First-principles data

According to r2SCAN+rVV10, the scheelite-structured HfGeO4(001)–Tl(0001) interface has a spacing of 2.72 Å.
At the r2SCAN+rVV10 level, Au(001) on Ga2O3(0001) (corundum structure) shows a spacing of 2.13 Å.
According to r2SCAN+rVV10, Cr(110) on LaPO4(001) (monazite structure) has a spacing of 1.58 Å.
According to r2SCAN+rVV10, Au(001) on KBr(110) (rock salt structure) has a spacing of 2.86 Å.